First-principles data

According to r²SCAN+SOC, the (0 1 0) InNbO4 surface (space group P2/c, monoclinic) (17.4 Å thick film) has an IP of 7.27 eV.
According to AM05, substitutional Sc on the Mo site (ScMo) in WC-type MoN (space group P-6m2, hexagonal) (x_Sc = 25%) has a mean density of states in a window of roughly ±0.4 eV centred on EF of 0.295 states/eV per atom.